With PBEsol on HSE06 geometries, we obtain for F on O's site next to a vacancy of Hf in HfSiO4 [I41/amd] (charge 0, spin 1/2, about C1 symmetry, nucleus: O with 1 Si at 1.61 Å and 2 Hf at 2.13 to 2.27 Å, 2.73 Å from the atom with the most spin) (remark: this charge is never the stable one; the sign means little, as η is near 1) a quadrupole coupling eQVzz/h of ¹⁷O of -2.20 MHz.
Calculations on the Y$_{Hf}$–Ta$_{Hf}$ pair in monoclinic HfO$_2$ [P2$_1$/c] (charge +1, spin 1/2, about C1 symmetry, nucleus: O with 2 Hf at 2.14 to 2.15 Å and 1 Y at 2.37 Å, with the most spin) with r2SCAN on HSE06 geometries yield a quadrupole coupling eQVzz/h of ¹⁷O of -11.4 MHz and a net spin on the atom (in its Voronoi cell) of 0.648 electrons.
Calculations on the V$_{O}$–Ca$_{Ga}$ pair in monoclinic Ga$_2$O$_3$ (charge 0, spin 1/2, on the O site with 3 Ga at a mean 1.91 Å and the Ga site with 6 O at a mean 2.00 Å, about C1 symmetry, nucleus: O with 3 Ga at 1.83 to 1.95 Å, 1.83 Å from the atom with the most spin) with r2SCAN on HSE06 geometries (remark: this charge is never the stable one) yield a quadrupole coupling eQVzz/h of ¹⁷O of 6.55 MHz and a net spin on the atom (in its Voronoi cell) of 0.067 electrons.
Calculations on the V$_{O}$–La$_{Hf}$ pair in ordered Hf$_{0.5}$Zr$_{0.5}$O$_2$ [Pc] (polar orthorhombic phase, Hf and Zr in alternate (001) planes, charge 0, spin 1/2, on the O site with 2 Hf and 1 Zr at a mean 2.11 Å, about C1 symmetry, nucleus: O with 2 Hf at 2.08 to 2.33 Å and 2 Zr at 2.17 to 2.23 Å, 2.23 Å from the atom with the most spin) with r2SCAN on HSE06 geometries (remark: the sign means little, as η is near 1) yield a quadrupole coupling eQVzz/h of ¹⁷O of -1.01 MHz.
With r2SCAN on HSE06 geometries, we obtain for the point defect Mo$_{Zr}$ in monoclinic ZrO$_2$ [P2$_1$/c] (charge 0, spin 1, about C1 symmetry, nucleus: O with 1 Mo at 2.05 Å and 2 Zr at 2.06 to 2.13 Å, 2.05 Å from the atom with the most spin) a quadrupole coupling eQVzz/h of ¹⁷O of -2.84 MHz and a net spin on the atom (in its Voronoi cell) of 0.077 electrons.